First-principles data

r2SCAN ΔSCF on r2SCAN+rVV10 geometries run on α-cristobalite SiO₂(101) surface with 4.9 single silanol groups per nm², C atom (in C2H8HfInO3; bonded to 3 H and In; one of 2 alike) of the adsorbed product of the step Hf-O-H* + InMe3 → Hf-O-InMe2* + CH4 (earlier: HfCl4 binds at O-H and loses Cl as HCl, then H2O replaces the grafted group's Cl with OH, releasing HCl (three times)), surface coverage 0.61 nm⁻² (remark: its lab check passed, but had no case like this; the product may have lower forms) finished: core-level C 1s binding energy (from the vacuum level of the adsorbate-free surface, calibrated to one measured line) = 289.41 eV